First-principles data

formula & symmetry & case & functional & enthalpy of solution of Re substituting for Co [eV] & heat of solution of rhenium on the cobalt sublattice at the solubility limit [eV] & Re_Co defect relaxation volume ΔV$_{rel}$ [Å³] \\
\hline
CoNb$_2$N$_3$ & P$\bar{6}$2m & rhenium dissolved at low concentration & r²SCAN & 0.09 & 0.20 & 2.5 \\